{"compound": "orthorhombic YLiCs2Sb2", "space_group": "#72", "method": "r²SCAN", "magnetic moment [μB/atom]": 0.0}
{"compound": "hexagonal Na3P", "space_group": "P63/mmc", "measured": "formation enthalpy -32 kcal/mol (Na3As type)", "method": "r²SCAN+rVV10", "formation energy [eV/atom]": -0.5}